Calculated properties

HISS run on SiO2 on Si0.75Ge0.25(110) pseudomorphic to Si, Si dangling bond (backed by three Si, a centre of the Pb family) near the interface, 0.9 Å into the Si0.75Ge0.25 from interface 1, total charge 0, reaction: Si-H + H′2 → Si-H′ + HH′ (remark: one path at one site in one model; the same calculation in HSE06 missed its lab check) finished: ΔE‡ (forward) = 2.82 eV, reverse barrier = 2.81 eV, reaction energy = 0.01 eV
r²SCAN+rVV10 run on La-substituted Pbca Hf0.5Zr0.5O2 (antipolar orthorhombic), La/(all cations) = 12.5%, compensating O vacancy site fraction = 3.12%, clamped to the polar phase's (111) plane at -2% biaxial strain, in its own lowest orientation, one quasi-random Hf14Zr14La4O62 cell finished: CN_eff(O) = 3.2, mean bond length around O = 2.134 Å
r2SCAN run on amorphous multicomponent oxide with In, Ga and Zn cations in a mole ratio of 3:2:1, O atom (bonded to 3 In and 1 Ga; 3.27 Å from the defect) at an O vacancy holding one H (charge -1; as H on metal; the missing O was bonded to 1 In, 2 Ga and 1 Zn; nearest metals Ga at 1.8 Å, In at 1.9 Å, Ga at 2.3 Å, Zn at 2.3 Å and Ga at 3.5 Å) (remark: not checked against measurements; a learned potential made the glass; metals trap two of the electrons, and in HSE06 such forms are almost never as stable as charge +1; without the cell's charged background, about 0.2 eV higher per unit of positive charge; with the core hole its sign may differ) finished: initial-state contribution to the O 1s binding energy shift from the average over O atoms in the defect-free film = -0.01 eV, ΔEB(O 1s, initial state) with respect to the same site in the defect-free cell = -0.22 eV
HSE06 on r²SCAN geometries run on a-Ga-Zn-O (cation ratio Ga:Zn = 2:1), Zn atom (neighbours O at 2.07, 2.08, 2.08 and 2.20 Å; H at 1.83 Å; nearest metal Zn at 3.10 Å; 1.72 Å from the defect) at an O vacancy holding one H (charge 0; as H on metal; the missing O was bonded to 2 Ga and 1 Zn; nearest metals Zn at 1.7 Å, Ga at 2.1 Å, Ga at 2.5 Å, Ga at 3.0 Å and Ga at 3.2 Å) (remark: a learned potential made the glass; it may ionize in a larger cell; this form is never the stable one in HSE06) finished: integrated s spin density within the atom's PAW sphere = 0.021 electrons, p-orbital spin population in the atom's PAW sphere = 0.012 electrons, net spin of d character in the atom's projector augmented-wave sphere = 0.004 electrons
HSE06 run on As vacancy near the interface of In0.5Ga0.5As strained in-plane to the InP(001) lattice, 9.6 Å into the In0.5Ga0.5As from interface 2, at a site bonded to 2 Ga + 2 In (remark: one site in one model; not converged with the cell's size; this method missed its lab check) finished: spacing of the (q/q−1) and (q+1/q) charge transition levels, U_eff = ε(q/q−1) − ε(q+1/q), at q = 0 = -0.10 eV, spacing of the (q/q−1) and (q+1/q) charge transition levels, U_eff = ε(q/q−1) − ε(q+1/q), at q = -1 = 0.46 eV
r²SCAN+rVV10 run on polar orthorhombic Hf0.5Zr0.5O2 (space group 29) with cation-site Ba at 3.12% and compensating O vacancies on 1.56% of the O sublattice, clamped to the polar phase's (001) plane at -2% biaxial strain, in its own lowest orientation, one quasi-random Zr16Hf15BaO63 cell finished: CN_eff(O) = 3.3, mean bond length around O = 2.134 Å
rev-vdW-DF2 run on reaction NiCp(NO)* → Ni(cyclo[CCHCHCHCH])(NO)* + H* on Al/Ni-terminated NiAl(110) precovered with 12.8 Al per nm², 0.94 nm² cell (remark: this method missed its lab check on clean surfaces' barriers; the surface itself rearranges; the barrier may be too low, as DFT didn't follow the whole path) finished: activation energy (Ea) relative to the adsorbed reactant state = 1.63 eV, Ea,app (from the gas-phase reactant) = -1.67 eV
RPBE//r²SCAN+rVV10 run on initially bare Al(100), after adsorbing 9.4 I per nm², reaction I(g) → I(surface), 1.27 nm² cell (remark: r2SCAN+rVV10 missed its lab check; a rebuilt layer, which a real surface needn't reach) finished: average reaction energy from zero to this coverage = -1.94 eV
r²SCAN ΔSCF on r²SCAN+rVV10 geometries run on F-terminated monoclinic HfO2(001) (7.6 bridging F/nm²), surface Hf atom (bonded to 4 O and 2 F, and to N of the adsorbate; 0.9 Å below the adsorbate-free surface's top heavy atom) beside reacted trisilylamine (split into H6NSi2 (on Hf) and SiH3 (on O)), coverage 0.95 per nm² (remark: its lab check passed, but had no case like this; one of several forms of this termination; the surface is metastable, as it has a lower form; its calibration, in a metal, may not carry over; other products may be lower; less sure for a transition metal in a compound) finished: BE(Hf 4f7/2) relative to E_vac of the surface prior to adsorption (single-line experimental calibration) = 22.83 eV
r²SCAN+rVV10 run on non-crystalline InGaZnO4, one N2 molecule, at one cell's lowest site, centred 1.2 Å from the nearest atom of the undisturbed glass, closest contact N to O 2.57 Å, at rest (remark: a learned potential made the glass; bonds of the glass change) finished: maximum guest harmonic frequency in the frozen-host approximation = 2380 cm^-1, rigid-host harmonic frequency ω of guest mode 2 (in descending order of frequency) = 280 cm^-1, 3rd highest harmonic vibrational wavenumber of the guest in the rigid glass = 260 cm^-1, 4th highest harmonic frequency from the guest-only partial Hessian = 250 cm^-1, 5th highest harmonic frequency from the guest-only partial Hessian = 240 cm^-1, 6th highest harmonic frequency from the guest-only partial Hessian = 150 cm^-1
binary-encounter-Bethe (BEB) theory on G0W0 levels//ωB97X-D3(BJ) run on gaseous AlMe, name: methylaluminium (remark: not checked against measurements) finished: electron energy at the ionization cross section maximum = 54 eV
DD-PBE0 on HSE06 geometries run on beta-Si3N4 (P6_3/m, No. 176), complex of substitutional C on the Si site and substitutional Hf on the Si site, charge +1, spin 1/2, about C1 symmetry, nucleus: N with 2 Si at 1.73 Å, with the most spin finished: isotropic ¹⁴N hfcc = 23.9 MHz, axial part b of the ¹⁴N hyperfine interaction (A∥ = a_iso + 2b) = 36.5 MHz, e²Qq/h (¹⁴N) = 4.96 MHz, atomic spin population (Voronoi partitioning) = 0.762 electrons
r2SCAN run on Cl at the Cu(111)/β-Si3N4(0001) coincidence interface, most stable interstitial site that displaces no host atom, one solute atom per 0.50 nm², matched at 9:1 surface cells, rotated by 0°, Si3N4 strained by -0.3% and -0.3% (remark: not checked against measurements; an idealized interface, with no sites tried inside the Si3N4) finished: solute binding energy relative to a substitutional site in bulk Cu, negative if bound = -0.55 eV
TASK run on interstitial H near the interface of SiO2 on 4H-SiC(1-100), 1.8 Å into the amorphous SiO2 from interface 2, bonded to 1 O at charge +1, bonded to 1 C at charge -1 (remark: one site in one model; the H stays a proton, with its electrons on the stack's own atoms; not converged with the cell's size; its depth differs with its charge; the same calculation in HSE06 missed its lab check) finished: spacing of the (q/q−1) and (q+1/q) charge transition levels, U_eff = ε(q/q−1) − ε(q+1/q), at q = 0 = 0.33 eV
r2SCAN run on amorphous Ga-Zn oxide (Ga:Zn = 1:2), O atom (bonded to 1 Ga and 3 Zn; 3.47 Å from the defect) at an O vacancy holding two H (charge +2; as one H on metal and a hydroxyl; the missing O was bonded to 2 Ga and 1 Zn; nearest metals Ga at 1.9 Å, Ga at 1.9 Å, Ga at 2.9 Å, Zn at 3.0 Å and Zn at 3.3 Å) (remark: not checked against measurements; a learned potential made the glass; without the cell's charged background, about 0.2 eV higher per unit of positive charge; with the core hole its sign may differ) finished: initial-state contribution to the O 1s binding energy shift from the average over O atoms in the defect-free film = 0.40 eV, ΔEB(O 1s, initial state) with respect to the same site in the defect-free cell = 0.11 eV
rev-vdW-DF2//r²SCAN+rVV10 run on Cl-covered Ge(110), reaction Ge2H6(g) + Cl* → GeH3* + GeH3Cl(g) (exchange with a surface group; the two bonds swap partners) at a surface Ge atom, 1.36 nm² cell (remark: not checked against measurements; includes the strain of a crowded layer) finished: ΔE_ads before reaction (negative if bound) = -0.36 eV, ΔE_rxn from the separated reactants to the separated products, at the most favourable site found = -0.56 eV
a mean-field microkinetic model on optB88-vdW//rev-vdW-DF2 (worse than guessing on published processes) run on two-step thermal ALD cycle (Ti(CH3CH(CH3)O)4 / SiH3CH3) depositing TiSi2 on Si-terminated C49-TiSi2(021) with axes a < c < b, doses: 10 Pa for 2 s then 100 Pa for 10 s, with 5 s purges (remark: this model missed its lab check; growth from the precursor alone may be false; the model has no sink for the precursor's carbon, so any that stays limits growth; no growth of TiSi2, with solid SiC favoured; that may be false, as this functional puts deposition too far uphill) finished: net Si deposition per ALD cycle at 100 °C = 0.00 atoms/nm², net Ti deposition per ALD cycle at 100 °C = 0.00 atoms/nm², net Si deposition per ALD cycle at 400 °C = 0.00 atoms/nm², net Ti deposition per ALD cycle at 400 °C = 0.00 atoms/nm²
LAK ΔSCF on r²SCAN geometries run on amorphous multicomponent oxide with In, Ga and Zn cations in a mole ratio of 5:1:3, In atom (with a share of the trapped electrons; neighbours O at 2.07, 2.20, 2.30 and 2.44 Å; nearest metal In at 2.90 Å; 1.64 Å from the defect) at an O vacancy with one H 2.5 Å away (charge -1; as H on metal; the missing O was bonded to 3 In and 1 Zn; the metals nearest to the vacant site are In at 1.6 Å, In at 1.8 Å, Zn at 2.7 Å, In at 2.7 Å and In at 3.3 Å) (remark: not checked against measurements; a learned potential made the glass; metals trap two of the electrons, and in HSE06 such forms are almost never as stable as charge +1; without the cell's charged background, about 0.2 eV higher per unit of positive charge) finished: In 3d core-level binding energy shift relative to the In average in the defect-free film = -0.07 eV
PBEsol ΔSCF on r²SCAN+rVV10 geometries run on adsorbate-free CoSi2(111) cut to expose an intact Si-Co-Si sandwich layer, O atom (in O3Ru; bonded to Ru, and to Si of the surface; O-Ru 2.01 Å, O-surface Si 1.62 Å) of reacted RuO4 (split into O3Ru (on Co and Si) and O (on Co and Si)), coverage 0.91 per nm² (remark: its lab check passed, but had no case like this; other products may be lower) finished: O 1s core-level binding energy relative to EF (calibrated against one experimental peak) = 529.53 eV
r²SCAN + Landauer transport run on Al substituting for Cu at the Σ5 (310)[001] symmetric tilt grain boundary in θ-CuAl2, 2.2 solute atoms per nm² (remark: this method missed its lab check on pure metals' clean boundaries; may include another fault beside the boundary; the solute hardly binds there; the solute's site lies off the boundary plane; may not be converged) finished: solute-induced increase in specific grain boundary resistance = 0.088 fΩ m², resistance-area product = 0.590 fΩ m², mean reflection coefficient for electrons = 35.3 %, Landauer conductance per unit cross-sectional area = 0.5983 ×10¹⁵ S/m²
ωB97M-V//ωB97X-D3(BJ) run on product complex for the gas-phase ligand-exchange reaction TaH(CH3)2Cl2 + BH3 → TaH2(CH3)Cl2 + BH2CH3, singlet (remark: not checked against measurements) finished: relative enthalpy at 298 K (vs. separated reactants) = -163.0 kJ/mol
LDA run on ZrO2 (Pca2₁) doped with Sn at 6.25% of the cation sublattice, (001) film at 0% biaxial strain, one quasi-random Zr30Sn2O64 cell (remark: not checked against measurements) finished: a-axis lattice constant = 5.217 Å, unit-cell dimension along the b axis = 5.014 Å, c-axis length = 5.032 Å
r²SCAN-D4//ωB97X-D3(BJ) run on gas-phase ligand exchange Sc(Me-amd)Cp2 + AlH3 → ScHCp2 + AlH2(Me-amd), Me-amd: N,N'-dimethylacetamidinate (remark: not checked against measurements) finished: ΔH of reaction at 298 K = 1.2 kJ/mol
r²SCAN+rVV10 run on pristine monoclinic ZrO2(-111), C atom (bonded to 3 H and Al) of intact adsorbed AlMe2Cl, coverage 0.75 per nm² finished: r(C-H) = 1.09 Å, r(C-Al) = 1.94 Å, height z (z = 0 at the top heavy atom of the adsorbate-free surface) = 3.0 Å